First-principles data

Cu$_2$MoO$_4$ (C2/c, no. 15) | r2SCAN+rVV10 | energy of formation: -1.42 eV/atom
Gd$_7$LuNb$_8$O$_{32}$ (C2, no. 5) | r2SCAN | energy of formation: -3.41 eV/atom
AuCd-type MoIr | LDA | energy of formation: -0.36 eV/atom
Ca$_2$Pt$_7$InP$_3$ (I-4m2, no. 119) | r2SCAN | energy of formation: -0.95 eV/atom
HfSnO$_4$ (Cmmm, no. 65) | r2SCAN+rVV10 | energy of formation: -2.89 eV/atom
Sr$_2$SnS$_4$ (Ama2, no. 40) | r2SCAN+rVV10 | energy of formation: -1.65 eV/atom
KBi$_2$CuS$_4$ (Cmc2$_1$, no. 36) | r2SCAN+rVV10 | energy of formation: -0.66 eV/atom
Cu$_8$Al$_7$TiO$_{16}$ (R-3m, no. 166) | B3LYP | energy of formation: -2.35 eV/atom
HgZn$_3$S$_4$ (Pmn2$_1$, no. 31) | r2SCANh | energy of formation: -0.82 eV/atom
La$_3$Pd$_3$Cu$_2$ (P-62m, no. 189) | r2SCAN | energy of formation: -0.61 eV/atom
Eu$_4$H$_9$ (I4/mmm, no. 139) | r2SCAN | energy of formation: -0.65 eV/atom
Cd$_7$Zn$_8$SnTe$_{12}$Se$_4$ (P1, no. 1) | HSEsol | energy of formation: -0.56 eV/atom
ScZr$_2$N$_2$ (Immm, no. 71) | r2SCAN | energy of formation: -1.60 eV/atom
Sc$_4$As$_3$Se (R-3m, no. 166) | r2SCAN | energy of formation: -1.69 eV/atom
Sr16Y8Ta7SbO48 (I4/m) | r2SCAN | energy of formation: -3.40 eV/atom
Ho$_2$Mn$_2$O$_7$ pyrochlore | r2SCAN | energy of formation: -2.98 eV/atom
GdBiV2O8 (I-4m2) | r2SCAN+U | energy of formation: -2.61 eV/atom
Ca$_6$Cd$_2$O (C2/m, no. 12) | r2SCAN+rVV10 | energy of formation: -0.85 eV/atom
BaPt$_2$Sb$_2$ (C2/m, no. 12) | r2SCAN | energy of formation: -0.90 eV/atom
CuAl35As36 (P-3m1) | r2SCAN | energy of formation: -0.29 eV/atom
CaSnSe$_2$ (P4/mmm, no. 123) | r2SCAN+rVV10 | energy of formation: -1.38 eV/atom
HfPt$_2$Zn$_4$ (I4/mmm, no. 139) | r2SCAN | energy of formation: -0.37 eV/atom
BiGa$_7$Ti$_8$F$_{48}$ (P-1, no. 2) | r2SCAN+U | energy of formation: -3.27 eV/atom
ScMn$_2$B$_2$ (I4/mmm, no. 139) | r2SCAN | energy of formation: -0.49 eV/atom
Ce2FeO5 (Pnma) | r2SCAN | energy of formation: -3.09 eV/atom
KSrTa2O6 (P4/mmm) | PBEsol | energy of formation: -2.90 eV/atom
Ca$_2$NiGe$_2$ (C2/m, no. 12) | PBEsol | energy of formation: -0.63 eV/atom
PtICl (P-1) | r2SCAN+rVV10 | energy of formation: -0.35 eV/atom
half-Heusler HoNiBi | r2SCAN | energy of formation: -0.77 eV/atom
Cu$_8$Sn$_3$MoSe$_4$S$_8$ (Cm, no. 8) | r2SCAN | energy of formation: -0.38 eV/atom
CdSnSb$_2$ (I-42d, no. 122) | r2SCAN+rVV10 | energy of formation: -0.06 eV/atom
Sc2Ir5AlB2 (P4/mbm) | r2SCAN | energy of formation: -1.01 eV/atom